Computed values

Rh incorporated on the Mo sublattice in A15 Mo₃Ge (sublattice concentration 1/24) was studied in r2SCAN-L, where its electronic DOS in a window of about ±0.4 eV centered on the Fermi energy equals 0.569 states/eV per atom.

hexagonal Sn₂Al₃RhY₃ (No. 189) was studied in SevenNet-0 (machine-learned potential), where its atomic volume equals 22 Å3/atom.

Within DFT (LDA), a neutral Mg-on-Ge antisite (8-fold site) in BaMg4Ge3 (P4/mmm) (32-atom cell) is found to have an electronic DOS in a window of about ±0.4 eV centered on the Fermi energy of 0.232 states/eV per atom.

The (100) surface of Rb2MgClBr3 (Immm) (5.0 Å film) was studied in HSE12+SOC, where its electron affinity χ equals 1.6 eV.

Within DFT-PBEsol, the (10-10) surface of UPtAl (P-62m) (5.9 Å film) is found to have a mean nearest-neighbour distance of 2.675 Å, a slab thickness between the outermost nuclei of 4.756 Å and a shortest interatomic distance of 2.591 Å.

Within rev-vdW-DF2, Pb incorporated on the Nb sublattice (5-fold site) in γ-Nb₄N₃ (Pb doping level: 25%) is found to have an electronic DOS in a window of about ±0.4 eV centered on the Fermi energy of 0.396 states/eV per atom.

Within DFT-HSE06, monoclinic Be₂MgTe₃ (No. 9) is found to have a computed band-gap energy of 2.8 eV.

Within DFT-r2SCAN, monoclinic MoGe₅N₈ (No. 6) (middle dopant pair) (remark: doubtful) is found to have a net μ_spin per cell of 2 Bohr magnetons.

Within r2SCAN+SOC, the (100) surface of Au2AgIn (I-4m2) (8.2 Å film) (remark: doubtful: it includes the strain energy of another functional's geometry) is found to have an E_surf of 1.0 J/m2.

Within DD-PBE0+SOC, Te incorporated on the Se sublattice (2-fold site) in monoclinic Ga₅P₃Se₃ (No. 6) (sublattice concentration 1/9) is found to have a computed largest energy gap near the Fermi level of 0.959 eV and a computed energy gap between occupied and unoccupied states of 0.959 eV.

orthorhombic CrFr₂Se₂ (No. 72) was studied in DFT-r2SCAN, where its electronic DOS in a window of about ±0.4 eV centered on the Fermi energy equals 0.395 states/eV per atom, its spin polarization near the Fermi level equals 100 % and its largest single-site spin moment (m_max) equals 3.744 Bohr magnetons.

Within MACE-MPA-0 (machine-learned potential), tetragonal CuMoTi₆ (No. 139) is found to have a GH of 49.19 GPa, a polycrystalline Young's modulus (Hill) of 131.0 GPa, a stiffness matrix element C11 of 188.8 GPa, a stiffness matrix element C12 of 84.65 GPa, a stiffness matrix element C13 of 112.5 GPa and a stiffness matrix element C33 of 171.4 GPa.

Within HISS+SOC, an ultrathin sheet of monoclinic Ga₃TeSeS (No. 8) (1 ML) (remark: doubtful) is found to have an electron affinity χ of 3.3 eV.

Within DFT-PBEsol, Na incorporated on the Nb sublattice in fergusonite lutetium orthoniobate (No. 15) (sublattice concentration 1/4) is found to have a net μ_spin per cell of 4 Bohr magnetons and a largest single-site spin moment (m_max) of 0.505 Bohr magnetons.

The (100) surface of MgLaY (I4mm) (3.7 Å film) was studied in HSEsol (remark: doubtful: it includes the strain energy of another functional's geometry), where its E_surf equals 1.0 J/m2.

a triclinic copper(II) metavanadate(110) slab (No. 2) (12.8 Å thick layer) was studied in WC, where its E_vac − E_VBM equals 7.7 eV.

Within r2SCAN+D3(BJ), orthorhombic AlInS₂Se (No. 36) is found to have a computed minimum direct energy gap of 2.251 eV.

A neutral Ag-site vacancy (5-fold site) in triclinic CuAg₂PO₄ (No. 1) (supercell of 32 atoms) was studied in TM, where its net μ_spin per cell equals 1.001 Bohr magnetons and its largest single-site spin moment (m_max) equals 0.341 Bohr magnetons.

Within PET-OMat-S (machine-learned potential), monoclinic Ag₈Pd₃ (No. 12) is found to have an atomic volume of 17 Å3/atom.

hexagonal Hg₂NCl (No. 194) was studied in SOGGA, where its heat of formation equals 0.1 eV/atom.

a tetragonal HgCdS₂(100) slab (No. 115) (18.6 Å thick layer) was studied in DFT-PBEsol, where its E_vac − E_VBM equals 5.7 eV.

an orthorhombic PbTe₂(001) slab (No. 58) (11.8 Å thick layer) was studied in SCAN, where its E_vac − E_VBM equals 4.5 eV.

A neutral Mo-site vacancy (site 5 of 5) in monoclinic Mo₅S₃Se₇ (No. 8) (supercell of 45 atoms) was studied in rVV10 (remark: doubtful: the moment doesn't fit the electron count, so bands are partly filled on this k-mesh), where its net μ_spin per cell equals 0.999 Bohr magnetons and its largest single-site spin moment (m_max) equals 0.149 Bohr magnetons.

Within DFT-PBEsol, the (110) surface of Al2GeSe (I-42d) (10.1 Å film) is found to have an E_vac − E_VBM of 5.0 eV.